First-principles data

compound; symmetry; theory; remark; enthalpy of mixing ΔH_mix from the C2/m end members PdAu2Sn4 and PdAu2In4 [meV atom⁻¹]
Pd2Au4In5Sn3; P1; PET-OMAD-S (machine-learned potential); doubtful: the cell and its end members may not have kept one structure; 1.798